Simulation summary

WC run on Fe2Ni (space group Fd-3m) (remark: doubtful: it includes the strain energy of another functional's geometry) finished: E − E(Cmme) = 159.2 meV per atom